an O vacancy with added 2 H near the interface of amorphous SiO2 on amorphous InGaZnO4 (model 2), 0.5 Å into the amorphous InGaZnO4 from interface 2 / HSE06 (remark: one site in one model; the defect moves or rebonds away from this site; a lower structure may be missing; the passivant doesn't stay bonded at the defect; a nearby site is lower; a lower state of another sort isn't counted; includes a wider rearrangement of the stack; an unsure charge correction; not checked against measurements) / BE (positive if bound) vs. 2 separate interstitial H 5.0 Å into a-SiO₂, EF set at the a-InGaZnO₄ VBM: 0.66 eV